First-principles data

r²SCAN predicts that NbPrNaKO5 (100) (space group P4/nmm) (terminated by 2 O over KNaPrNbO) (remark: 4f levels left out) has a bulk CBM minus lowest unoccupied surface-state energy of 0.36 eV and a directionally averaged tensile surface stress of -0.5 N/m.